Formula & Symmetry & System & Theory & Result \\
\hline
rhombohedral Ni$_2$Pd$_2$Pt & #166 & - & r²SCAN & net moment 0.00 μB/atom \\
hexagonal Rb$_3$GdSc$_2$O$_6$ & #193 & (11$\bar{2}$2) slab & r²SCAN & surface energy 0.72 J/m2 \\
Rh5In4Al & C2/m & - & r2SCAN+rVV10 & shear modulus 68 GPa; Young's modulus 182 GPa \\
rhombohedral YBi$_3$O$_6$ & #148 & point defect Na$_{i}$ & r2SCAN, against HSE06's band edges & defect's donor level, below the conduction-band bottom 0.99 eV; defect's deepest level, from the nearer band edge 0.99 eV; defect's acceptor level, above the valence-band top 2.52 eV \\
orthorhombic RbLiO & #64 & - & DD-RSH-CAM & calculated band gap by DD-RSH-CAM 5.53 eV \\
triclinic BiMg$_3$Al$_5$Te$_9$ & #1 & - & r2SCAN+rVV10 & volume 32.3 Å³/atom \\
Ti3CO3 & P21/m & - & r²SCAN & energy of formation -2.55 eV/atom \\
Sr7V4O17 & R-3m & - & r2SCAN+rVV10 & volume 15.7 Å³/atom \\
orthorhombic TaWB$_2$ & #26 & - & r²SCAN & energy of formation -0.63 eV/atom \\
orthorhombic Li$_3$PtCu$_5$Sn$_3$ & #36 & - & r²SCAN & density 8.05 g/cm³; cohesive energy 3.58 eV/atom; states at Fermi level 0.25 per eV per atom \\
orthorhombic CuTcO$_4$ & #63 & - & r²SCAN & shear modulus 21 GPa; Young's modulus 54 GPa \\
GaCr2O5 & Cmcm & (023) surface & r2SCAN+rVV10 & work function 5.36 eV \\
Y2IrAg & Fm-3m & - & r²SCAN & net moment 0.00 μB/atom \\
orthorhombic ZrWMn & #74 & (013) slab & r²SCAN & surface energy 2.50 J/m2 \\
monoclinic EuIn$_{23}$As$_8$Se$_{23}$Br & #8 & (001) slab & r2SCAN+rVV10 & surface energy 0.54 J/m2 \\
tetragonal ZnGa$_2$GeAs$_4$ & #121 & - & r²SCAN & volume 22.6 Å³/atom \\